1. CF₃COOH on clean CoSi₂(111) with a Si-Co-Si trilayer termination, non-dissociative adsorption, θ = 0.91 nm⁻²: rev-vdW-DF2 (remark: not checked against measurements; distant slab atoms move, so it may depend on the cell's size; at best metastable, as a reacted form is lower in r2SCAN+rVV10) electronic adsorption energy ΔE_ads, exothermic negative -0.84 eV
2. Ca-substituted polar orthorhombic HfO₂ with Ca on 6.25% of cation sites and 3.12% of the O sites vacant to compensate it, zero stress, single Hf₃₀Ca₂O₆₂ SQS, single domain, axis 1 ∥ long axis, axis 3 ∥ P (fluorite reference): DFT (LDA) (remark: not checked against measurements) piezoelectric stress coefficient e33 -1.24 C m⁻², piezoelectric stress coefficient e31 -0.81 C m⁻², piezoelectric stress coefficient e32 -1.33 C m⁻², piezoelectric stress coefficient e15 -0.09 C m⁻², piezoelectric stress coefficient e24 0.60 C m⁻²
3. gas-phase reaction Ga(SiH3)3 → Ga(SiH3)2 + SiH3: ωB97M(2)//PBE0-D3(BJ) (remark: not checked against measurements) bond dissociation enthalpy at 298 K 279.5 kJ/mol
4. gas-phase dissociative ionization e⁻ + MoOCl(OMe) → MoOCl + OCH3⁺ (rearranged) + 2 e⁻: PBE0-D3(BJ)//ωB97X-D3(BJ) (remark: not checked against measurements) Eth (thermochemical, 0 K) 11.32 eV
5. gas-phase dissociation Mg(SMe)2 → Mg(SMe) + SMe: ωB97M-V//ωB97X-D3(BJ) (remark: not checked against measurements) BDE at 0 K 3.24 eV
6. gas-phase dissociative electron attachment e⁻ + ZnEtCl → ZnEt + Cl⁻: PBE0-D3(BJ)//ωB97X-D3(BJ) (remark: not checked against measurements) Eth (thermochemical, 0 K) 1.05 eV
7. the Os2Al3-type Ru2Al3(110) / 8 O atoms per nm² / Os2Al3-type Ru2Al3(110) junction, listed from the bottom up, close-packed rows parallel: PBEsol + Landauer transport (remark: the same calculation in r2SCAN missed its lab check on sharp joins of pure metals; an idealized interface; its magnetic state is unsure; a lower structure may exist) spin-up specific resistance 12.1 fΩ m², spin-down resistance-area product 12.1 fΩ m²
8. amorphous In-Ga-Zn oxide (In:Ga:Zn = 2:2:1), O atom (bonded to 3 Ga; 2.53 Å from the defect) at interstitial H (charge -1; as H on metal; nearest metals In at 2.0 Å, Ga at 2.1 Å, In at 2.2 Å, Ga at 2.6 Å and Ga at 3.0 Å): DFT-r2SCAN (remark: such values missed their lab check; a learned potential made the glass; usually not the lowest form at this charge) ¹⁷O C_Q 6.26 MHz, EFG tensor asymmetry 0.37
9. oxygen vacancy (V_O) in amorphous indium gallium zinc oxide with In:Ga:Zn = 2:1:2, Δμ = 0 relative to ½O₂, EF = CBM, sample 5 with 161 atoms: DFT-r2SCAN (remark: a learned potential made the glass; not checked against measurements; corrected for the glass's own relaxation) formation plus migration energy for long-range diffusion, from the lowest-energy site, charge state +2 2.90 eV
10. gaseous Ru(allyl)Cl(CO)2, name: (allyl)dicarbonylchlororuthenium: ωB97M-V//ωB97X-D3(BJ) Ru 4d component of the MO hosting the attached electron after geometry relaxation of the anion 47 %, C 2p component of the MO hosting the attached electron after geometry relaxation of the anion 29 %, Ru 5s component of the MO hosting the attached electron after geometry relaxation of the anion 7 %, Cl 3p component of the MO hosting the attached electron after geometry relaxation of the anion 6 %, C 2s component of the MO hosting the attached electron after geometry relaxation of the anion 4 %, O 2p component of the MO hosting the attached electron after geometry relaxation of the anion 4 %
11. amorphous indium gallium zinc oxide with an atomic ratio of In:Ga:Zn = 1:3:2, Ga atom (bonded to 4 O; 3.03 Å from the defect) at an O vacancy (charge +2; the missing O was bonded to 2 In and 1 Ga; nearest metals Ga at 2.0 Å, Ga at 2.4 Å, In at 2.4 Å, In at 3.0 Å and Ga at 3.0 Å): DFT-r2SCAN (remark: such values missed their lab check; a learned potential made the glass; includes a lasting rearrangement of the glass) ⁷¹Ga C_Q 15.0 MHz, EFG tensor asymmetry 0.57
12. (OH + H)/Si(100)-(2×1) with one pair on every dimer and all pairs oriented alike along the row, band of the symmetric Si-O stretch of O bonded to two Si (mixed with the symmetric Si-C stretch of CH3 bonded to Si; motion of the slab's own bonds; one mode per cell) at the reacting site after the step O-H* + SiMe3(NMe2) → O-SiMe3* + HNMe2, cell area 1.2 nm²: rev-vdW-DF2 (remark: the product may have lower forms) avg. bond length (stretching bonds) 1.667 Å
13. wurtzite AlN with Zn on 8.33% of the cation sites and Zr on 8.33% of the cation sites, stress-free, one quasi-random Al40Zn4Zr4N48 cell, uniform polarization reversal through the layered hexagonal structure: r²SCAN+rVV10 (remark: this method missed its lab check; real films switch at far lower fields) ideal coercive field from the steepest point of the switching energy profile, forward 24.7 MV/cm, intrinsic coercive field for backward switching, from the steepest slope of the energy path 24.6 MV/cm
14. bare Al(111), reaction MoOCl4 → MoOCl3* + Cl* (dissociative adsorption), 1.10 nm² cell: r²SCAN+rVV10 (remark: this method missed its lab check on barriers; a lower path may exist; a structure isn't fully relaxed) apparent activation energy (TS relative to the separated reactants) -2.57 eV, backward reaction barrier 0.60 eV
15. amorphous HfO₂ film surface with an areal OH density of 6.7/nm², reaction PhCOOH → C7H5O2* + H* (by O-H scission; PhCOOH = benzoic acid), supercell area 1.19 nm², p_gas = 10 Pa: transition-state theory on r²SCAN+rVV10 (remark: this method missed its lab check on sticking probabilities; no saddle was found; one patch of a glass that a learned potential made; other bonds change too; the product can fall back, so it assumes a further step that takes 1 s) log10 of the net turnover frequency in s⁻¹ at 150 °C, neglecting competing reactions -1.1, log10 of the net turnover frequency in s⁻¹ at 250 °C, neglecting competing reactions -0.9, log10 of the net turnover frequency in s⁻¹ at 350 °C, neglecting competing reactions -1.4, log10 of the net turnover frequency in s⁻¹ at 450 °C, neglecting competing reactions -3.1
16. isolated neutral F–Pt diatomic system, most stable electronic state found: scalar-relativistic r²SCAN energy of the HOMO with the atoms 1.2 Å apart -4.29 eV, energy of the HOMO with the atoms 1.3 Å apart -4.87 eV, energy of the HOMO with the atoms 1.4 Å apart -5.41 eV, energy of the HOMO with the atoms 1.5 Å apart -5.83 eV, energy of the HOMO with the atoms 1.6 Å apart -6.14 eV